Calculated properties

Boltzmann equation in the hybrid HSE06 gives monoclinic Mg$_2$ZnTe$_3$ (Cc, monoclinic) a lattice thermal conductivity anisotropy κ$_{max}$/κ$_{min}$ at room temperature (HSE06) of 1.12, a lowest principal lattice thermal conductivity κ$_{lat}$ at room temperature with the HSE06 hybrid functional of 10.19 W/m-K, a mode-averaged phonon linewidth normalized by frequency at room temperature with the HSE06 hybrid functional of 0.9 % and a direction-averaged lattice thermal conductivity κ$_{lat}$ at room temperature from the HSE06 phonon BTE of 10.67 W/m-K. Boltzmann equation in the hybrid HSE06 predicts that orthorhombic Rb$_2$Mn$_3$Te$_4$ (Ibam, orthorhombic) (remark: without scattering by spins) has a lattice thermal conductivity anisotropy κ$_{max}$/κ$_{min}$ at room temperature (HSE06) of 1.89, a lowest principal lattice thermal conductivity κ$_{lat}$ at room temperature with the HSE06 hybrid functional of 0.36 W/m-K and a direction-averaged lattice thermal conductivity κ$_{lat}$ at room temperature from the HSE06 phonon BTE of 0.54 W/m-K. Boltzmann equation in the hybrid HSE06 predicts that triclinic PbCuF$_6$ (P$\bar{1}$, triclinic) (remark: without scattering by spins) has a lattice thermal conductivity anisotropy κ$_{max}$/κ$_{min}$ at room temperature (HSE06) of 2.32, a lowest principal lattice thermal conductivity κ$_{lat}$ at room temperature with the HSE06 hybrid functional of 1.51 W/m-K and a direction-averaged lattice thermal conductivity κ$_{lat}$ at room temperature from the HSE06 phonon BTE of 2.57 W/m-K. Boltzmann equation in the hybrid HSE06 gives Ca2Ru3O8 (C2/m) (remark: without scattering by spins, k-mesh untested) a lattice thermal conductivity anisotropy κ$_{max}$/κ$_{min}$ at room temperature (HSE06) of 2.06, a lowest principal lattice thermal conductivity κ$_{lat}$ at room temperature with the HSE06 hybrid functional of 7.74 W/m-K and a direction-averaged lattice thermal conductivity κ$_{lat}$ at room temperature from the HSE06 phonon BTE of 11.62 W/m-K. Boltzmann equation in the hybrid HSE06 predicts that Gd2MoO6 (C2/c) (remark: without scattering by spins) has a lattice thermal conductivity anisotropy κ$_{max}$/κ$_{min}$ at room temperature (HSE06) of 1.34, a lowest principal lattice thermal conductivity κ$_{lat}$ at room temperature with the HSE06 hybrid functional of 2.00 W/m-K and a direction-averaged lattice thermal conductivity κ$_{lat}$ at room temperature from the HSE06 phonon BTE of 2.26 W/m-K. Boltzmann equation in the hybrid HSE06 gives AgSnF6 (P-1) (remark: without scattering by spins) a lattice thermal conductivity anisotropy κ$_{max}$/κ$_{min}$ at room temperature (HSE06) of 2.47, a lowest principal lattice thermal conductivity κ$_{lat}$ at room temperature with the HSE06 hybrid functional of 0.96 W/m-K and a direction-averaged lattice thermal conductivity κ$_{lat}$ at room temperature from the HSE06 phonon BTE of 1.73 W/m-K. Boltzmann equation in the hybrid HSE06 gives triclinic La$_4$MgMo$_2$O$_{12}$ (P$\bar{1}$, triclinic) (remark: without scattering by spins) a lattice thermal conductivity anisotropy κ$_{max}$/κ$_{min}$ at room temperature (HSE06) of 1.3, a lowest principal lattice thermal conductivity κ$_{lat}$ at room temperature with the HSE06 hybrid functional of 1.82 W/m-K and a direction-averaged lattice thermal conductivity κ$_{lat}$ at room temperature from the HSE06 phonon BTE of 2.17 W/m-K. Boltzmann equation in the hybrid HSE06 gives monoclinic Mg$_3$Se$_2$S (Cc, monoclinic) a lattice thermal conductivity anisotropy κ$_{max}$/κ$_{min}$ at room temperature (HSE06) of 1.22, a lowest principal lattice thermal conductivity κ$_{lat}$ at room temperature with the HSE06 hybrid functional of 11.03 W/m-K, a mode-averaged phonon linewidth normalized by frequency at room temperature with the HSE06 hybrid functional of 0.8 % and a direction-averaged lattice thermal conductivity κ$_{lat}$ at room temperature from the HSE06 phonon BTE of 12.30 W/m-K. Boltzmann equation in the hybrid HSE06 predicts that trigonal ordered Mg$_{0.2}$Zn$_{0.8}$O (P3m1, trigonal) has a lattice thermal conductivity anisotropy κ$_{max}$/κ$_{min}$ at room temperature (HSE06) of 1.87, a lowest principal lattice thermal conductivity κ$_{lat}$ at room temperature with the HSE06 hybrid functional of 21.89 W/m-K, a mode-averaged phonon linewidth normalized by frequency at room temperature with the HSE06 hybrid functional of 0.9 % and a direction-averaged lattice thermal conductivity κ$_{lat}$ at room temperature from the HSE06 phonon BTE of 34.55 W/m-K. Boltzmann equation in the hybrid HSE06 gives ilmenite-type ZnMnO$_3$ (remark: without scattering by spins) a lattice thermal conductivity anisotropy κ$_{max}$/κ$_{min}$ at room temperature (HSE06) of 1.71, a lowest principal lattice thermal conductivity κ$_{lat}$ at room temperature with the HSE06 hybrid functional of 6.69 W/m-K and a direction-averaged lattice thermal conductivity κ$_{lat}$ at room temperature from the HSE06 phonon BTE of 9.87 W/m-K. Boltzmann equation in the hybrid HSE06 predicts that monoclinic MnAsO$_4$ (P2$_1$/c, monoclinic) (remark: without scattering by spins) has a lattice thermal conductivity anisotropy κ$_{max}$/κ$_{min}$ at room temperature (HSE06) of 2.26, a lowest principal lattice thermal conductivity κ$_{lat}$ at room temperature with the HSE06 hybrid functional of 1.84 W/m-K and a direction-averaged lattice thermal conductivity κ$_{lat}$ at room temperature from the HSE06 phonon BTE of 3.02 W/m-K. Boltzmann equation in the hybrid HSE06 predicts that CrAsO4 (Pnma) (remark: without scattering by spins) has a lattice thermal conductivity anisotropy κ$_{max}$/κ$_{min}$ at room temperature (HSE06) of 1.04, a lowest principal lattice thermal conductivity κ$_{lat}$ at room temperature with the HSE06 hybrid functional of 15.64 W/m-K and a direction-averaged lattice thermal conductivity κ$_{lat}$ at room temperature from the HSE06 phonon BTE of 15.94 W/m-K. Boltzmann equation in the hybrid HSE06 gives orthorhombic Y$_3$GaTe$_2$ (Immm, orthorhombic) (remark: without scattering by electrons; metallic, and in good metals electrons carry most of the heat; the lattice part leaves out scattering by electrons, so may be too high) a lattice thermal conductivity anisotropy κ$_{max}$/κ$_{min}$ at room temperature (HSE06) of 1.29, a lowest principal lattice thermal conductivity κ$_{lat}$ at room temperature with the HSE06 hybrid functional of 11.94 W/m-K and a direction-averaged lattice thermal conductivity κ$_{lat}$ at room temperature from the HSE06 phonon BTE of 13.28 W/m-K. Boltzmann equation in the hybrid HSE06 gives β-Eu$_2$SiO$_4$ (remark: without scattering by spins) a lattice thermal conductivity anisotropy κ$_{max}$/κ$_{min}$ at room temperature (HSE06) of 1.5, a lowest principal lattice thermal conductivity κ$_{lat}$ at room temperature with the HSE06 hybrid functional of 1.19 W/m-K and a direction-averaged lattice thermal conductivity κ$_{lat}$ at room temperature from the HSE06 phonon BTE of 1.44 W/m-K.